We ran rev-vdW-DF2 on a parallel bilayer of BN midway between Ab Bc and Ab Ca stacking (under a normal load of 0.5 GPa, stacking sequence read from the bottom, uppercase = anion) (remark: not checked against measurements; sensitive to the choice of valence shells) and found that its energy (enthalpy) relative to Ab Bc stacking is 4.83 meV per unit cell and its interlayer spacing between the facing atomic planes is 3.274 Å.